DFT results

Task: estimate the HSE06 result for an Y–Al defect pair (Y<sub>Hf</sub>–Al<sub>Hf</sub>) in ordered Hf<sub>0.5</sub>Zr<sub>0.5</sub>O<sub>2</sub> (space group Pc, no. 7) (polar orthorhombic phase, Hf and Zr in alternate (001) planes, charge -1, spin 1/2, about C1 symmetry, nucleus: O with 1 Al at 1.99 Å, 1 Hf at 2.06 Å, 1 Zr at 2.21 Å and 1 O at 2.29 Å, 2.29 Å from the atom with the most spin) (remark: this charge is never the stable one).
Answer: isotropic ¹⁷O hyperfine coupling a -51.9 MHz, axial ¹⁷O hyperfine coupling b (A∥ = a + 2b) -40.9 MHz, quadrupole coupling eQVzz/h of ¹⁷O -3.03 MHz, field-gradient asymmetry η 0.31, net spin on the atom (in its Voronoi cell) 0.246 electrons and net s spin on the atom (in its PAW sphere) 0.008 electrons

Task: estimate the HSE06 result for Mg on Al's site in theta-Al2O3 (space group C2/m) (charge +1, spin 1, on the Al site with 6 O at a mean 1.93 Å, about Cs symmetry, nucleus: O with 3 Al at 1.77 to 1.90 Å, 3.06 Å from the atom with the most spin).
Answer: isotropic ¹⁷O hyperfine coupling a -2.29 MHz, axial ¹⁷O hyperfine coupling b (A∥ = a + 2b) -2.61 MHz, quadrupole coupling eQVzz/h of ¹⁷O 2.33 MHz, field-gradient asymmetry η 0.39, net spin on the atom (in its Voronoi cell) 0.032 electrons and net s spin on the atom (in its PAW sphere) 0.001 electrons

Q: What does r2SCAN on HSE06 geometries give for a C–Ba defect pair (C<sub>O</sub>–Ba<sub>Hf</sub>) in monoclinic HfO<sub>2</sub> (space group P2<sub>1</sub>/c, no. 14) (charge +1, spin 1/2, on the O site with 3 Hf at a mean 2.08 Å, about C1 symmetry, nucleus: O with 4 Hf at 2.09 to 2.25 Å, 2.62 Å from the atom with the most spin) (remark: this charge is never the stable one; in a test radical the isotropic part was over 25% off the all-electron value)?
A: The isotropic ¹⁷O hyperfine coupling a is -13.9 MHz and the axial ¹⁷O hyperfine coupling b (A∥ = a + 2b) is -3.26 MHz.

Task: estimate the PBEsol on HSE06 geometries result for Co on Zr's site in monoclinic ZrO2 (space group P21/c) (charge -1, spin 2, about C1 symmetry, nucleus: O with 3 Zr at 2.12 to 2.25 Å and 1 Co at 2.30 Å, 2.3 Å from the atom with the most spin).
Answer: isotropic ¹⁷O hyperfine coupling a -7.92 MHz, axial ¹⁷O hyperfine coupling b (A∥ = a + 2b) -2.84 MHz, quadrupole coupling eQVzz/h of ¹⁷O -1.15 MHz and net spin on the atom (in its Voronoi cell) 0.066 electrons

Q: What does r2SCAN on HSE06 geometries give for a N–Li defect pair (N<sub>O</sub>–Li<sub>Mg</sub>) in rock-salt MgO (charge -1, spin 1/2, about C4v symmetry, nucleus: O with 1 Li at 2.04 Å and 5 Mg at 2.04 to 2.08 Å, 4.27 Å from the atom with the most spin) (remark: in a test radical the isotropic part was over 25% off the all-electron value)?
A: The isotropic ¹⁷O hyperfine coupling a is -0.55 MHz and the axial ¹⁷O hyperfine coupling b (A∥ = a + 2b) is -0.34 MHz.

Q: What does r2SCAN on HSE06 geometries give for a Sn–N defect pair (Sn<sub>Ga</sub>–N<sub>O</sub>) in beta-Ga<sub>2</sub>O<sub>3</sub> (space group C2/m, no. 12) (charge +1, spin 1/2, on the Ga site with 6 O at a mean 2.00 Å and the O site with 3 Ga at a mean 1.87 Å, about Cs symmetry, nucleus: O with 3 Ga at 1.84 to 1.97 Å, 2.91 Å from the atom with the most spin) (remark: in a test radical the isotropic part was over 25% off the all-electron value)?
A: The isotropic ¹⁷O hyperfine coupling a is -8.04 MHz and the axial ¹⁷O hyperfine coupling b (A∥ = a + 2b) is -6.43 MHz.

Q: What does PBEsol on HSE06 geometries give for Ti on Hf's site next to a vacancy of O in HfSiO4 (space group I41/amd) (charge -2, spin 1, about Cs symmetry, nucleus: O with 1 Si at 1.69 Å and 2 Hf at 2.14 to 2.22 Å, 3.97 Å from the atom with the most spin)?
A: The isotropic ¹⁷O hyperfine coupling a is 3.82 MHz, the axial ¹⁷O hyperfine coupling b (A∥ = a + 2b) is -0.23 MHz, the quadrupole coupling eQVzz/h of ¹⁷O is -2.52 MHz and the net spin on the atom (in its Voronoi cell) is 0.002 electrons.

Task: estimate the HSE06 result for a K–Mg defect pair (K<sub>i</sub>–Mg<sub>Si</sub>) in alpha-quartz SiO<sub>2</sub> (charge 0, spin 1/2, about C1 symmetry, nucleus: O with 1 Si at 1.63 Å and 1 Mg at 1.88 Å, with the most spin) (remark: HSE06, which gave the structure, may spread the hole too far).
Answer: isotropic ¹⁷O hyperfine coupling a -49.7 MHz, axial ¹⁷O hyperfine coupling b (A∥ = a + 2b) -94.1 MHz, quadrupole coupling eQVzz/h of ¹⁷O -9.31 MHz, field-gradient asymmetry η 0.55, net spin on the atom (in its Voronoi cell) 0.593 electrons and net s spin on the atom (in its PAW sphere) 0.010 electrons